Computed values

tetragonal Ti₂Mo₂Rh [I4/mmm, #139] by DFT (PBEsol) => N(E) within ~0.2 eV of E_F 0.452 states/eV per atom, shear modulus (VRH average) 98.78 GPa, Hill-averaged Young's modulus 257.5 GPa, c11 369.6 GPa, c12 156.1 GPa, c13 135.3 GPa
Mn2B [I4/mcm], (100) surface, 7.5 Å film by DFT-LDA (remark: doubtful) => N(E) within ~0.2 eV of E_F 0.812 states/eV per atom, electron spin polarization in an energy window around E_F -3.93 %, maximum local spin moment 3.268 μ_B
monoclinic Co₃Ni₂O₈ (100) surface [C2/m, #12], film thickness 8.9 Å by DFT (PBEsol) => N(E) within ~0.2 eV of E_F 0.583 states/eV per atom, electron spin polarization in an energy window around E_F 64.14 %, maximum local spin moment 0.882 μ_B
PtSi [I4/mcm] by DFT-LDA => N(E) within ~0.2 eV of E_F 0.183 states/eV per atom